Computed values

ωB97X-D3(BJ) gives gaseous MnCp⁻ (sextet, anion of: (cyclopentadienyl)manganese) a Mn-C distance (center to ligand) of 2.754 Å.